When cleavage of SiHCl<sub>3</sub>* into SiCl<sub>3</sub>* and H* on CoSi(100) with Co/Si termination and 1.9 preadsorbed EtCp per nm² (slab area 1.56 × 10⁻¹⁴ cm² per cell) is calculated with RPBE//rev-vdW-DF2 (remark: it may split as it lands; the reactant is unbound in this method, so this means little), the activation energy (E<sub>a</sub>) relative to the adsorbed reactant state is 0.80 eV. We ran optB88-vdW//rev-vdW-DF2 on the reaction Ir(C2H4)2(acac)* → Ir(C2H4)2* + acac* on Ir(211) precovered with 6.6 CH3 per nm² (1.82 nm² cell, acac: acetylacetonate) (remark: the same calculation in rev-vdW-DF2 missed its lab check on clean surfaces' barriers; the barrier may be far too high, as the path may not begin at the reactant's lowest pose; DFT didn't follow the whole path; it binds differently on the clean surface) and found that its TS energy shift, covered minus clean surface, gas-referenced is 3.18 eV. When an O atom (of a hydroxyl; neighbours Ga at 1.99 Å (which has 5 O), In at 2.25 Å (6 O), In at 2.28 Å (6 O); H at 1.008 Å; 1.01 Å from the defect) at interstitial H (charge +1; as a hydroxyl; nearest metals In at 2.6 Å, In at 2.6 Å, Ga at 2.6 Å, Ga at 2.7 Å and In at 3.0 Å) in amorphous In-Ga-Zn-O (In:Ga:Zn = 3:2:1) is calculated with LAK ΔSCF on r2SCAN geometries (remark: a learned potential made the glass; without the cell's charged background, about 0.2 eV higher per unit of positive charge), the O 1s core-level binding energy shift relative to the O average in the defect-free film is 1.48 eV. We ran r2SCAN+rVV10 on Cl diffusion along the coincidence interface of Cu(111) with two sheets of 2H-MoS2 (19:12 coincidence cell, rotation angle 6.6°, MoS<sub>2</sub> strained by -0.2% and -0.2%) (remark: the same calculation in r2SCAN missed its lab check; an idealized interface) and found that its excess energy of Cl on a substitutional site over the most favorable Cl configuration there is 0.12 eV and its relative energy of the substitutional Cl–vacancy pair on Cu sites, referenced to the most stable Cl state there is 0.00 eV. We ran HSE06 on r2SCAN+rVV10 geometries on polar orthorhombic (Pca21) ZrO2 ((101) film at -2% biaxial strain, uniform polarization reversal with the polar and spacer layers swapping roles) and found that its calculated band gap E<sub>g</sub> (at the transition state) is 5.84 eV. When the reaction CHCHC* → CHC* + CH* on Si-terminated Mo5Si3(110) is calculated with rev-vdW-DF2 (remark: not checked against measurements), the reaction energy with each species adsorbed separately is 0.10 eV. We ran r2SCAN+rVV10 on Hf<sub>0.5</sub>Zr<sub>0.5</sub>O<sub>2</sub> in the orthorhombic Pbcn structure (film constrained in plane to the (101) net of the polar phase, biaxially strained by +3%, own lowest-energy orientation, alloy modeled by one Hf<sub>16</sub>Zr<sub>16</sub>O<sub>64</sub> SQS) and found that its average Bader charge of Hf is 2.74 e, its average Bader charge of Zr is 2.71 e and its average Bader charge of O is -1.36 e. We ran detailed balance with unit sticking on r2SCAN+rVV10//rev-vdW-DF2 on adsorbed SiI<sub>3</sub>OCH<sub>3</sub> on the silicon-terminated (210) surface of HfSi (indexed with b < c < a) (remark: the same calculation in rev-vdW-DF2 missed its lab check on binding energies; an adsorbate has partly split; some starts fell apart, so it may be short-lived) and found that its log10(k<sub>des</sub>/s⁻¹) at 200 °C is -9.8, its log10(k<sub>des</sub>/s⁻¹) at 300 °C is -5.2 and its log10(k<sub>des</sub>/s⁻¹) at 400 °C is -2.0. We ran ωB97M-V//ωB97X-D3(BJ) on the gas-phase VOCl<sub>3</sub> + CH<sub>3</sub> abstraction product complex before separation into VOCl<sub>2</sub> and CH<sub>3</sub>Cl (spin multiplicity 2) (remark: not checked against measurements) and found that its H − H(separated reactants) at 298 K is -150.5 kJ mol⁻¹. We ran RPBE at r2SCAN's lattice on a pair made of substitutional Mg on the Zn site and substitutional Si on the Zn site in wurtzite ZnO (charge +2, Cs symmetry, local vibrational mode: the 3rd highest of 9 found about its light atoms) (remark: its lab check passed, but had no case like this; further local modes may be missing) and found that its harmonic frequency is 818 cm⁻¹. When the surface reaction NbBr<sub>5</sub>_ad → NbBr<sub>4</sub>_ad + Br_ad on Si-terminated NbSi<sub>2</sub>(10-12) in the presence of 7.8 coadsorbed Cl per nm² (slab area 1.53 × 10⁻¹⁴ cm² per cell) is calculated with rev-vdW-DF2 (remark: this method missed its lab check on clean surfaces' barriers; the layer has a lower arrangement that the search missed; the surface itself rearranges; the layer rearranges into a higher form than its reference, and a lower one may exist; it binds differently on the clean surface), the TS energy shift, covered minus clean surface, gas-referenced is 2.87 eV. When an O atom (bonded to O, and to 2 Cu of the surface; one of 2 alike) of intact adsorbed O2 on clean (100) surface of copper (coverage = 0.99/nm2) is calculated with r2SCAN on r2SCAN+rVV10 geometries, the initial-state Bader charge of O (no core hole) is -0.56 e, the O Bader charge (core-hole state, incl. hole charge) is -0.42 e and the adsorbate Bader electron gain in the core-hole state (overstates charge transfer) is 0.78. We ran PBEsol on HSE06 geometries on a pair made of substitutional Si on the Al site and a native O interstitial in corundum (Al<sub>2</sub>O<sub>3</sub>) (charge 0, spin 1/2, about C1 symmetry, nucleus: O with 1 Si at 1.70 Å and 3 Al at 1.90 to 2.02 Å, 2.08 Å from the atom with the most spin) (remark: this charge is never the stable one) and found that its ¹⁷O hyperfine coupling (A<sub>xx</sub> + A<sub>yy</sub> + A<sub>zz</sub>)/3 is -43.4 MHz, its ¹⁷O dipolar hyperfine coupling T (A∥ = a<sub>iso</sub> + 2T) is -8.62 MHz, its ¹⁷O NQCC is 2.02 MHz and its integrated spin magnetization in the atom's Voronoi volume is 0.051 electrons. When the etch step (*C)3Si• + HF(g) → (*C)3SiF + H(g) (the dangling bond taking F from HF) on H/4H-SiC(0001) at a coverage of one H on every surface Si site (simulation box with 0.98 nm² in-plane area) is calculated with RPBE//r2SCAN+rVV10 (remark: not checked against measurements; includes a rearrangement after desorption; on the hexagonally stacked one of this polytype's two terraces), the E<sub>des</sub> of the gaseous product is -0.35 eV. We ran r2SCAN ΔSCF on an Al atom (bonded to 4 O at 1.75 to 1.88 Å and 1 H at 1.80 Å; bonded to the added H; 2.8 Å into the amorphous Al2O3 from the electrode's outer plane) at H on O's site (1.5 Å into the amorphous Al2O3 from the electrode's outer plane) in a stack of amorphous Al2O3 between W(110) electrodes with 6.2 more O per nm² (remark: atoms' shifts narrowly missed their lab check; one small model of the interface; the stack has a lower, rebuilt form; includes a wider rearrangement of the stack; atoms move off their sites; the shift's zero is unsure by a few tenths of an eV; the frozen core made Al's shifts 12% off in test molecules) and found that its ΔE<sub>B</sub>(Al 2p) relative to the mean E<sub>B</sub> 3 to 5.5 Å from the metal in amorphous Al<sub>2</sub>O<sub>3</sub> without the defect is -0.75 eV. We ran DFT (r2SCAN) on interstitial Ga in Si-rich a-SiN:H (13 at.% H) (charge q = +1, E<sub>F</sub> − E<sub>VBM</sub> = E<sub>g</sub>/2, mean of the per-cell minimum-energy sites) (remark: not checked against measurements; the glass is a bond-switching model) and found that its E<sub>sol</sub> vs. bulk Ga is 1.39 eV and its E<sub>sol</sub> vs. isolated Ga atom is -1.45 eV. When a pair made of substitutional Ge on the La site and a La-site vacancy in A-type La<sub>2</sub>O<sub>3</sub> (charge -1, spin 1/2, about C1 symmetry, nucleus: O with 5 La at 2.59 to 2.88 Å and 3 O at 2.66 to 2.97 Å, with the most spin) is calculated with DD-PBE0 on HSE06 geometries (remark: this charge is never the stable one), the ¹⁷O hyperfine coupling (A<sub>xx</sub> + A<sub>yy</sub> + A<sub>zz</sub>)/3 is -43.6 MHz, the ¹⁷O dipolar hyperfine coupling T (A∥ = a<sub>iso</sub> + 2T) is -122 MHz, the ¹⁷O NQCC is -14.7 MHz and the integrated spin magnetization in the atom's Voronoi volume is 0.834 electrons. We ran LAK with a full core hole on r2SCAN geometries on an O atom (neighbours Zn at 1.88 Å (which has 3 O), In at 2.06 Å (4 O), In at 2.12 Å (5 O); 2.43 Å from the defect) at an O vacancy (charge +2; the missing O was bonded to 3 In and 1 Ga; nearest metals In at 2.4 Å, In at 2.5 Å, Ga at 2.6 Å, In at 2.8 Å and Zn at 3.4 Å) in amorphous In-Ga-Zn oxide (In:Ga:Zn = 5:1:6) (1 eV broadening, energy scale calibrated to ZnO's measured peak) (remark: such values missed their lab check; a learned potential made the glass) and found that its O K-edge absorption threshold (taken at a cross-section of 0.25 Mb) is 531.25 eV, its normalized first moment of the O K-edge XAS spectrum over 528–548 eV is 538.36 eV, its E<sub>peak</sub> (O K-edge XAS, peak 1 of 5) is 533.1 eV, its E<sub>peak</sub> (O K-edge XAS, 2nd of 5 peaks) is 537.2 eV, its energy position of peak 3 of 5 in the O K-edge absorption spectrum is 538.5 eV and its photon energy of the 4th of 5 absorption maxima at the oxygen K edge is 544.0 eV. We ran PBEsol on HSE06 geometries on N on O's site next to S on O's site in monoclinic HfO2 [P21/c] (charge 0, spin 1/2, on the O site with 4 Hf at a mean 2.20 Å and the O site with 3 Hf at a mean 2.08 Å, about C1 symmetry, nucleus: N with 4 Hf at 2.14 to 2.33 Å, part of the defect and with the most spin) (remark: this charge is never the stable one) and found that its ¹⁴N isotropic hyperfine coupling constant is 26.6 MHz, its ¹⁴N dipolar HFCC A<sub>dip</sub> (A∥ = A<sub>iso</sub> + 2A_dip) is 18.3 MHz, its ¹⁴N quadrupole coupling constant e²qQ/h is 3.19 MHz and its integrated spin magnetization in the atom's Voronoi volume is 0.385 electrons. When the AcOH-assisted H₂O cleavage of the Si-N bond of SiF<sub>3</sub>-N(SiH<sub>3</sub>)<sub>2</sub> in water (Si₃N₄ cluster model) (1 M etchant, 3 more waters treated explicitly, associative channel) is calculated with r2SCAN-D4/SMD//B3LYP-D4 (remark: this method missed its lab check; the change with temperature is unreliable; ωB97M-V's Si-N barriers are far below those from measured etch rates), the log₁₀(k<sub>TST</sub>/s⁻¹) per bond (80 °C, [etchant] = 1 M) is 5.9. We ran HSE06 on r2SCAN geometries on a Ga atom (bonded to 4 O; 3.01 Å from the defect) at an O vacancy holding one H (charge -1; as H on metal; the missing O was bonded to 1 In, 1 Ga and 2 Zn; nearest metals Zn at 1.9 Å, Zn at 2.0 Å, Ga at 2.2 Å, In at 2.2 Å and Ga at 3.4 Å) in amorphous In-Ga-Zn-O (In:Ga:Zn = 1:4:1) (remark: such values missed their lab check; a learned potential made the glass; metals trap two of the electrons, and in HSE06 such forms are almost never as stable as charge +1; includes a lasting rearrangement of the glass) and found that its nuclear quadrupole coupling constant C_Q of ⁷¹Ga is 9.8 MHz. We ran DD-RSH-CAM on substitutional Ag on the Si site in tetragonal HfSiO<sub>4</sub> [I4<sub>1</sub>/amd] and found that its distance between Ag and its nearest neighbor O in the -3 charge state is 1.98 Å and its displacement of Ag from the lattice site in charge state -3 is 0.83 Å. When a pair made of substitutional C on the Si site and substitutional Ti on the Si site in β-Si<sub>3</sub>N<sub>4</sub> (M<sub>tot</sub> = 1 μ_B at q = -1, M<sub>tot</sub> = 0 μ_B at q = -2, metastable state at q = -1) is calculated with hybrid DFT (HSE06) (remark: the spin is unsure; a lower electronic state was found; such barriers missed their lab check, and real ones can be far lower), the classical e⁻ capture barrier (CCD curve crossing, q<sub>initial</sub> = -1) is 0.37 eV, the Marcus barrier for electron capture in charge state -1 is 0.21 eV and the hole capture barrier from Marcus theory (initial charge state -2) is 0.74 eV. We ran transition-state theory on RPBE//r2SCAN+rVV10 on the etch step Cl2(g) → Cl (on a further Si) + Cl (on a further Si), with the surface's Si-Si and Si-Si parted, and Si-H formed (the first reaction of Cl2 near the Si-Si back bond of (*Si)SiCl3; once the site has reacted with 2 HCl) on Si(111), with one H on each top Si atom (1.15 nm² cell) (remark: r2SCAN+rVV10 missed its lab check on barriers; another bond may react more easily) and found that its log10 of the pseudo-first-order rate constant in s⁻¹ per free site, from the gas at 1 Torr and 25 °C is -15.7, its log10 of the pseudo-first-order rate constant in s⁻¹ per free site, from the gas at 1 Torr and 250 °C is -7.5 and its log10 of the pseudo-first-order rate constant in s⁻¹ per free site, from the gas at 1 Torr and 600 °C is -3.0.